| Formula | Symmetry | Functional | Calculated VBM–CBM gap [eV] |
|---|---|---|---|
| NaLi7O8 | Imm2 | DFT (PBEsol) | 3.03 |